Calculated properties

Task: estimate the HSE result for a neutral Mo-on-Ti antisite (site 1 of 2) in Ti4NbMo3C4 (R3m) (24-atom cell).
Answer: N(E) within ~0.4 eV of EF 0.562 states/eV per atom

Q: What does HSE give for an Al_Sn center in gray tin (Sn) (6.25% Al doping)?
A: The N(E) within ~0.4 eV of EF is 0.173 states/eV per atom.

Q: What does DD-RSH-CAM give for a Fᵢ[0] center in CsHgAlF₆ (P312) (cell size N_atoms = 27) (remark: doubtful)?
A: The theoretical widest gap in the density of states around EF is 5.817 eV.

Task: estimate the r2SCAN+SOC result for the (100) surface of In₂AlN₂As (Imm2) (3.7 Å thick).
Answer: E_vac − E_CBM 3.40 eV